Simulation summary

Compound	Symmetry	Case	Method	Remark	Result
low quartz (SiO₂)	-	complex of a substitutional F impurity at the O site and a substitutional Ge impurity at the Si site, lowest-energy configuration for each charge state	DD-r2SCAN	not checked against measurements	lowest diagonal component of the elastic dipole tensor in its principal axes, for charge state +1 and a Fermi level at the valence band edge (positive if it swells the crystal) -1.8 eV; median eigenvalue of Pij for q = +1 and EF = Ev (positive = lattice expansion) -0.3 eV; most positive principal value of the elastic dipole tensor for charge state +1, Fermi level pinned at the VBM (positive for an expansive defect) 1.2 eV
monoclinic HfO₂	No. 14	complex of a substitutional S impurity at the O site and a substitutional Zr impurity at the Hf site, lowest-energy configuration for each charge state	DD-r2SCAN	the supercell may bias an open shell's anisotropy; not checked against measurements	lowest diagonal component of the elastic dipole tensor in its principal axes, for charge state -1 and a Fermi level at the valence band edge (positive if it swells the crystal) 2.1 eV; median eigenvalue of Pij for q = -1 and EF = Ev (positive = lattice expansion) 13.2 eV; most positive principal value of the elastic dipole tensor for charge state -1, Fermi level pinned at the VBM (positive for an expansive defect) 23.3 eV
A-type La₂O₃	-	complex of a substitutional Hf impurity at the La site and an O-site vacancy, lowest-energy configuration for each charge state	r²SCAN	the supercell may bias an open shell's anisotropy; not checked against measurements	lowest diagonal component of the elastic dipole tensor in its principal axes, for charge state +2 and a Fermi level at the valence band edge (positive if it swells the crystal) -14.0 eV; median eigenvalue of Pij for q = +2 and EF = Ev (positive = lattice expansion) -13.9 eV; most positive principal value of the elastic dipole tensor for charge state +2, Fermi level pinned at the VBM (positive for an expansive defect) -0.9 eV
ordered Hf₀.₅Zr₀.₅O₂	No. 7	complex of a substitutional Al impurity at the Zr site and a substitutional Ta impurity at the Hf site, ordered alloy, ground-state structure in each charge state	r²SCAN	not checked against measurements	P_min (q = 0), lowest principal value of the elastic dipole tensor Pij (P > 0 for expansion) -16.0 eV; middle principal value of the elastic dipole tensor Pij at q = 0 (positive = expands the crystal) -10.6 eV; largest principal value of the elastic dipole tensor in charge state 0 (positive for lattice expansion) 0.3 eV
rock-salt MgO	-	complex of a substitutional N impurity at the O site and a substitutional Sc impurity at the Mg site, lowest-energy configuration for each charge state	HSE	the supercell may bias an open shell's anisotropy; not checked against measurements	lowest diagonal component of the elastic dipole tensor in its principal axes, for charge state +1 and a Fermi level at the valence band edge (positive if it swells the crystal) 4.2 eV; median eigenvalue of Pij for q = +1 and EF = Ev (positive = lattice expansion) 8.3 eV; most positive principal value of the elastic dipole tensor for charge state +1, Fermi level pinned at the VBM (positive for an expansive defect) 10.6 eV
β-Ga₂O₃	-	complex of a substitutional Be impurity at the Ga site and a substitutional Cl impurity at the O site, lowest-energy configuration for each charge state	DD-r2SCAN	the supercell may bias an open shell's anisotropy; not checked against measurements	lowest diagonal component of the elastic dipole tensor in its principal axes, for charge state +1 and a Fermi level at the valence band edge (positive if it swells the crystal) 2.0 eV; median eigenvalue of Pij for q = +1 and EF = Ev (positive = lattice expansion) 4.0 eV; most positive principal value of the elastic dipole tensor for charge state +1, Fermi level pinned at the VBM (positive for an expansive defect) 8.6 eV
diamond cubic Si	No. 227	complex of substitutional Bi and a C interstitial defect, lowest-energy configuration for each charge state	r²SCAN	-	lowest diagonal component of the elastic dipole tensor in its principal axes, for charge state +1 and a Fermi level at the valence band edge (positive if it swells the crystal) 5.9 eV; median eigenvalue of Pij for q = +1 and EF = Ev (positive = lattice expansion) 13.8 eV; most positive principal value of the elastic dipole tensor for charge state +1, Fermi level pinned at the VBM (positive for an expansive defect) 25.2 eV
cubic Y2O3	Ia-3	Al on Y's site next to Hf on Y's site, in its lowest form at each charge	HSE	the supercell may bias an open shell's anisotropy; unreliable, as a carrier is only weakly bound; not checked against measurements	P_min (q = 0), lowest principal value of the elastic dipole tensor Pij (P > 0 for expansion) -21.7 eV; middle principal value of the elastic dipole tensor Pij at q = 0 (positive = expands the crystal) -8.8 eV; largest principal value of the elastic dipole tensor in charge state 0 (positive for lattice expansion) -6.7 eV
wurtzite GaN	P63mc	As on N's site next to interstitial Ga, in its lowest form at each charge	DD-r2SCAN	not checked against measurements	lowest diagonal component of the elastic dipole tensor in its principal axes, for charge state +3 and a Fermi level at the valence band edge (positive if it swells the crystal) 34.4 eV; median eigenvalue of Pij for q = +3 and EF = Ev (positive = lattice expansion) 42.8 eV; most positive principal value of the elastic dipole tensor for charge state +3, Fermi level pinned at the VBM (positive for an expansive defect) 43.3 eV
rutile GeO₂	No. 136	W interstitial defect, in the lowest-energy configuration along its migration path	HSE	a rival form or path lies close; the supercell may bias an open shell's anisotropy; not checked against measurements	lowest diagonal component of the elastic dipole tensor in its principal axes, for charge state +3 and a Fermi level at the valence band edge (positive if it swells the crystal) 40.5 eV; median eigenvalue of Pij for q = +3 and EF = Ev (positive = lattice expansion) 49.4 eV; most positive principal value of the elastic dipole tensor for charge state +3, Fermi level pinned at the VBM (positive for an expansive defect) 57.1 eV
monoclinic ZrO₂	No. 14	complex of a substitutional Cl impurity at the O site and a substitutional Ta impurity at the Zr site, lowest-energy configuration for each charge state	r²SCAN	not checked against measurements	lowest diagonal component of the elastic dipole tensor in its principal axes, for charge state -2 and a Fermi level at the valence band edge (positive if it swells the crystal) 1.2 eV; median eigenvalue of Pij for q = -2 and EF = Ev (positive = lattice expansion) 12.6 eV; most positive principal value of the elastic dipole tensor for charge state -2, Fermi level pinned at the VBM (positive for an expansive defect) 26.8 eV
C	Fd-3m	Al on C's site next to Ge on C's site, in its lowest form at each charge	DD-r2SCAN	-	lowest diagonal component of the elastic dipole tensor in its principal axes, for charge state +1 and a Fermi level at the valence band edge (positive if it swells the crystal) 20.1 eV; median eigenvalue of Pij for q = +1 and EF = Ev (positive = lattice expansion) 66.3 eV; most positive principal value of the elastic dipole tensor for charge state +1, Fermi level pinned at the VBM (positive for an expansive defect) 66.3 eV